[r2SCAN+rVV10] low-cristobalite SiO2(101) (single-silanol coverage: 4.9 nm⁻²), band of the Si-O stretch of OH bonded to Si (mixed with the motion of the slab's own bonds; the higher in wavenumber of 2 such; one mode per cell) at the reacting site after the step O-H* + Hf(MeCp)2Me(OMe) → O-Hf(MeCp)2(OMe)* + CH4, supercell cross-section 1.6 nm² (remark: the product may have lower forms): fraction of the band's vibrational character from the assigned motion = 70 %